Calculations on the titanium tantalum cobalt silicide TiTaCo2Si2 in No. 38 (-1.2% biaxial strain in the (010) plane) with r2SCAN meta-GGA (remark: without LO-TO splitting) yield a highest Γ-point phonon frequency of 439 1/cm.

Calculations on TiSi3C4 in No. 160 (at 8 GPa) with DFT (PBEsol) (remark: without LO-TO splitting) yield a highest Γ-point phonon frequency of 891 1/cm.

Calculations on intermetallic CdRuNiPb in No. 216 with HSE06 hybrid DFT yield a formation energy from the elements of 0.25 eV atom⁻¹.

Calculations on the calcium copper fluoride CaCuF6 in No. 148 (+0.8% biaxial strain in the (0001) plane) with r2SCAN meta-GGA yield a V/N of 13.0 Å3/atom.

Calculations on Cs6Te2SeS in No. 143 with DFT (PBEsol) (remark: doubtful) yield an electron effective mass m* of 0.56 mₑ.

Calculations on chalcopyrite CuBS2 (+1% biaxial strain in the (110) plane) with r2SCAN meta-GGA yield a low-frequency dielectric constant of 9.2.

With r2SCAN meta-GGA, we obtain for the indium gallium aluminum phosphide InGa5AlP7 in No. 160 a V/N of 21.0 Å3/atom.

Calculations on ScPtCd in I4mm with r2SCAN meta-GGA yield a DOS near EF (about ±0.2 eV) of 0.287 states/eV per atom, an average electron speed at the Fermi level of 6.046 10⁵ m/s, a ħω_p (directional average) of 4.030 eV, an unscreened plasma energy in the basal plane of 4.607 eV, a Drude plasma energy ħω_p along the c axis of 2.505 eV and a direction-averaged ρλ of 19.86 10⁻¹⁶ Ω m².

With PET-OMat-S (machine-learned potential), we obtain for intermetallic Y2RuNi3 in No. 166 a formation energy from the elements of -0.38 eV atom⁻¹.

With DFT (PBEsol), we obtain for SrAgPO4 in No. 82 a V/N of 17.4 Å3/atom.

Calculations on Pb3CdSe2Te2 in No. 160 with r²SCAN+SOC yield a formation energy from the elements of -0.39 eV atom⁻¹.

With optB86b-vdW, we obtain for the cobalt aluminum silicide CoAlSi in No. 11 a V/N of 13.5 Å3/atom.

With rVV10, we obtain for Al4TeSeS2 in No. 160 a calculated band gap of 0.69 eV.

Calculations on the scandium gallium nitride Sc3GaN4 in No. 65 (-0.5% biaxial strain in the (010) plane) with r2SCAN meta-GGA (remark: without LO-TO splitting) yield a highest Γ-point phonon frequency of 686 1/cm.

Calculations on Ca4SeTe3 in Cmmm with r2SCAN meta-GGA (remark: doubtful) yield an electron effective mass m* of 0.37 mₑ.

With DFT (PBEsol), we obtain for MgHg6Te7 in R3m (+0.8% uniaxial strain along [0001]) a lowest zone-centre optic mode frequency (negative when imaginary) of 12.95 1/cm.

Calculations on Nb8Pd in I4/mmm with r²SCAN+SOC yield a DOS near EF (about ±0.2 eV) of 0.842 states/eV per atom.

Experimentally, Ca (phase not stated) has a Debye temperature of 230 K (approximate value). Experimentally, Ca (α (Cu type, fcc), Fm-3m) has a transverse speed of sound of 2210 m/s. With DFT (PBEsol), we obtain for hcp Ca a shear sound speed (polycrystalline) of 2.423 km/s and a ΘD (elastic) of 233.4 K.

Calculations on the sodium silver selenide NaAgSe in No. 194 with HSE06 hybrid DFT yield a calculated lowest direct band-gap energy E_dir of 0.658 eV.

Calculations on Sb3O4Br in No. 123 with HSE06 hybrid DFT yield an onset of the high-absorption region (α ≥ 10/μm) of 3.374 eV, an optical reflectance for 589 nm light of 19.75 %, an index of refraction at 589 nm of 2.600, an absorption index k at 589 nm of 0.000, an index of refraction at 193 nm of 2.479 and an absorption index k at 193 nm of 1.632.

As measured, Co2MnGa (Fm-3m) has an ordered moment of 3 μB (L21, for Mn). Calculations on L21 Co2MnGa with DFT-LDA yield a DOS near EF (about ±0.2 eV) of 0.587 states/eV per atom, an average electron speed at the Fermi level of 1.842 10⁵ m/s, a spin polarisation of the electronic states near the Fermi level of 76.78 % and a largest atomic spin magnetic moment of 2.581 μB.

Calculations on the tantalum vanadium iridium oxide TaVIr2O8 in No. 71 (-0.5% biaxial strain in the (001) plane) with AM05 yield a total magnetic moment per atom of 0.08 μ_B/atom.

Calculations on K4H2ClBr in No. 10 (at 2 GPa) with r²SCAN+D3(BJ) (remark: without LO-TO splitting) yield a highest Γ-point phonon frequency of 730 1/cm.

Calculations on InAl2B2N5 in No. 44 with HSE06 hybrid DFT yield a calculated band gap of 3.36 eV.